Calculated properties

Task: estimate the Boltzmann equation in r²SCAN result for hexagonal Na2AuP in P63/mmc.
Answer: average phonon linewidth-to-frequency ratio at 300 K from the Boltzmann transport equation with r2SCAN 6.30 %

Q: What does Boltzmann equation in r²SCAN+rVV10 give for cinnabar mercury telluride (temperature: 300)?
A: The average phonon linewidth-to-frequency ratio at 300 K from the Boltzmann transport equation with r2SCAN is 9.05 %.

Q: What does Boltzmann equation in r²SCAN give for Ru4Os5Ga3Al3Si9 in P-1 (temperature: 300)?
A: The average phonon linewidth-to-frequency ratio at 300 K from the Boltzmann transport equation with r2SCAN is 1.09 % and the off-diagonal share of the lattice thermal conductivity at 300 K from r2SCAN Boltzmann transport is 8.58 %.

Task: estimate the Boltzmann equation in r²SCAN result for tetragonal ZnCoSe2 in P-4m2 (temperature: 300).
Answer: average phonon linewidth-to-frequency ratio at 300 K from the Boltzmann transport equation with r2SCAN 0.70 % and off-diagonal share of the lattice thermal conductivity at 300 K from r2SCAN Boltzmann transport 0.27 %

Task: estimate the Boltzmann equation in r²SCAN+rVV10 result for tetragonal Cd2AuGaTe4 in I-4 (temperature: 300).
Answer: average phonon linewidth-to-frequency ratio at 300 K from the Boltzmann transport equation with r2SCAN 8.08 %

Task: estimate the Boltzmann equation in r²SCAN result for cubic Ag3Sn2Si3P6 in I-43m (temperature: 300).
Answer: average phonon linewidth-to-frequency ratio at 300 K from the Boltzmann transport equation with r2SCAN 2.26 %

Q: What does Boltzmann equation in r²SCAN give for rhombohedral Gd3O3N in R3m (temperature: 300)?
A: The average phonon linewidth-to-frequency ratio at 300 K from the Boltzmann transport equation with r2SCAN is 2.71 % and the off-diagonal share of the lattice thermal conductivity at 300 K from r2SCAN Boltzmann transport is 6.26 %.

Q: What does Boltzmann equation in r²SCAN give for tetragonal Ag2CuAsSe4 in I-42m (temperature: 300)?
A: The average phonon linewidth-to-frequency ratio at 300 K from the Boltzmann transport equation with r2SCAN is 9.80 %.